Computed values

- alpha-cristobalite SiO2 (101) surface, single silanol coverage 4.9 /nm², reaction O-Cu(hfac)* + H2 → O-CuH* + Hhfac (co-reactant's ligand exchange; following O-H* + Cu(hfac)2 → O-Cu(hfac)* + Hhfac; the grafted Cu is bonded to one O of the surface), cell cross-section 1.63 nm² parallel to the surface: RPBE//r2SCAN+rVV10 (remark: r2SCAN+rVV10 missed its lab check on barriers) Ea from the adsorbed state 1.06 eV, saddle-point energy relative to the separated reactants 1.14 eV, Ea,rev (from adsorbed products) 0.08 eV, overall reaction barrier, maximum energy rise from any state to a subsequent state, including product desorption 1.14 eV